{"formula": "delta-VN", "case": "dilute Hf dopant on a vanadium site (Hf_V)", "xc": "r2SCAN meta-GGA", "heat of solution at saturation [eV]": 0.39, "change of volume [Å³ per solute atom]": 7.5}
{"formula": "B1 PbS", "case": "Pb antisite on the S site (Pb_S)", "xc": "r2SCAN+rVV10 with HSE06 band edges", "remark": "further charges may be stable", "zero phonon line (hole capture at charge -1) [eV]": 0.46, "relaxation energy (hole capture at charge -1) [eV]": 0.36, "mean phonon energy (hole capture at charge -1) [meV]": 17, "lower bound on the Huang Rhys factor (hole capture at charge -1)": 21.0, "classical barrier to nonradiative capture (hole capture at charge -1) [eV]": 0.01}
{"formula": "cinnabar (HgS)", "sg": "P3221", "case": "O on S's site", "xc": "r2SCAN+rVV10 with HSE06 band edges", "zero phonon line (hole capture at charge -2) [eV]": 1.96, "relaxation energy (hole capture at charge -2) [eV]": 0.69, "mean phonon energy (hole capture at charge -2) [meV]": 18, "lower bound on the Huang Rhys factor (hole capture at charge -2)": 37.6, "classical barrier to nonradiative capture (hole capture at charge -2) [eV]": 0.59, "emission peak if radiative (hole capture at charge -2) [eV]": 1.28}
{"formula": "Ca4RuO6", "sg": "R-3c", "case": "(10-11) face, Ca-terminated, with O beneath, from the bulk band edges", "xc": "HSE06 hybrid DFT", "ionization potential [eV]": 3.95}
{"formula": "Mg2Al2S5", "sg": "P-3m1", "case": "Si dopant on an Al site (Si_Al), in the growth that favours it most", "xc": "r2SCAN+rVV10 with HSE06 band edges", "formation energy with Fermi level in mid gap [eV]": 1.24}
{"formula": "Li8Nb2O9", "sg": "P-1", "case": "Cl dopant on an O site (Cl_O), site 2i at 0.42 0.36 0.06", "xc": "HSE06 hybrid DFT", "remark": "further charges may be stable", "transition level above valence band (+1/0) [eV]": 4.21, "transition level below conduction band (+1/0) [eV]": 0.73}
{"formula": "MnAsS4", "sg": "C2/m", "case": "(100) face, terminated by 2 S, with MnAs beneath", "xc": "r2SCAN+rVV10", "work function [eV]": 5.72}
{"formula": "Sc0.9In0.1NbO4", "sg": "P2/c", "case": "random alloy", "xc": "r2SCAN meta-GGA", "formation energy [eV per atom]": -3.27}